First-principles data

Ru₂Al₃ in I4/mmm, Mg impurity, rich limits from the elemental reference phases or the onset of spontaneous vacancy formation, neglecting secondary compound phases by r2SCAN meta-GGA (remark: this method missed its lab check; this route is in doubt) => equilibrium activation energy of diffusion by Ru vacancies, from its most stable site (Ru-rich) 7.37 eV, equilibrium activation energy of diffusion by Al vacancies, from its most stable site (Ru-rich) 3.00 eV, equilibrium activation energy of diffusion by Ru vacancies, from its most stable site (Al-rich) 3.56 eV, equilibrium activation energy of diffusion by Al vacancies, from its most stable site (Al-rich) 5.58 eV